- α-Bi<sub>2</sub>O<sub>3</sub> (space group P2<sub>1</sub>/c), bismuth-site tin (Sn<sub>Bi</sub>), Wyckoff site 4e at 0.02, 0.18, 0.36, growth conditions giving the lowest defect formation energy: r2SCAN with HSE06 band edges charge-state +1 formation energy (E<sub>F</sub> at the VB maximum) -0.70 eV
- monoclinic Ba<sub>2</sub>BiO<sub>6</sub>Sb, barium-on-bismuth antisite defect (Ba<sub>Bi</sub>), at the chemical potential limit most favorable to the defect: r2SCAN with HSE06 band edges charge-state 0 formation energy (E<sub>F</sub> at the VB maximum) 0.95 eV, charge-state -1 formation energy (E<sub>F</sub> at the VB maximum) 0.96 eV
- BaO<sub>9</sub>TeW<sub>2</sub> (space group P2<sub>1</sub>), tellurium-on-tungsten antisite defect (Te<sub>W</sub>), 2a (0.28, 0.52, 0.26), allowed μ<sub>i</sub> giving the lowest defect ΔH<sub>f</sub>: r2SCAN with HSE06 band edges charge-state +1 formation energy (E<sub>F</sub> at the VB maximum) -0.57 eV, charge-state 0 formation energy (E<sub>F</sub> at the VB maximum) 0.78 eV, charge-state -1 formation energy (E<sub>F</sub> at the VB maximum) 4.35 eV, charge-state -2 formation energy (E<sub>F</sub> at the VB maximum) 7.16 eV
- rock-salt NSc, scandium-site hafnium (Hf<sub>Sc</sub>), at the chemical potential limit most favorable to the defect: r2SCAN with HSE06 band edges (remark: further charges may be stable; Its formation energy is below zero at every Fermi level, so either the crystal takes up this defect in bulk, or a competing phase that would limit it isn't listed) charge-state +1 formation energy (E<sub>F</sub> at the VB maximum) -1.31 eV, charge-state 0 formation energy (E<sub>F</sub> at the VB maximum) -0.39 eV
- dreyerite (BiO<sub>4</sub>V), native vanadium interstitial, at the chemical potential limit most favorable to the defect: r2SCAN with HSE06 band edges (remark: further charges may be stable) charge-state +1 formation energy (E<sub>F</sub> at the VB maximum) -0.12 eV
- O<sub>2</sub>Po (space group Fm-3m), native oxygen interstitial (O<sub>i</sub>), at the chemical potential limit most favorable to the defect: r2SCAN with HSE06 band edges (remark: further charges may be stable) charge-state +4 formation energy (E<sub>F</sub> at the VB maximum) -0.67 eV, charge-state +3 formation energy (E<sub>F</sub> at the VB maximum) 0.17 eV, charge-state +2 formation energy (E<sub>F</sub> at the VB maximum) 0.85 eV
- parawollastonite (CaO<sub>3</sub>Si) (space group P2<sub>1</sub>/c), native oxygen interstitial (O<sub>i</sub>), at the chemical potential limit most favorable to the defect: r2SCAN with HSE06 band edges charge-state +2 formation energy (E<sub>F</sub> at the VB maximum) 0.62 eV
- B<sub>6</sub>Ba<sub>6</sub>O<sub>18</sub>SrZr (space group R-3), barium-site lanthanum (La<sub>Ba</sub>), at the chemical potential limit most favorable to the defect: r2SCAN with HSE06 band edges charge-state +1 formation energy (E<sub>F</sub> at the VB maximum) -3.24 eV, charge-state 0 formation energy (E<sub>F</sub> at the VB maximum) 1.70 eV, charge-state -2 formation energy (E<sub>F</sub> at the VB maximum) 13.01 eV, charge-state -3 formation energy (E<sub>F</sub> at the VB maximum) 19.36 eV